Within HSEsol, InZr2N2 (indium zirconium nitride) (space group P4/nmm) is found to have a ΔH_f of -1.47 eV/atom.

Within r²SCAN+U, Ni2Mo3O12 (nickel molybdenum oxide) (space group Pbcn) is found to have a modulus of elasticity in shear of 33 GPa and a Young's modulus of 77 GPa.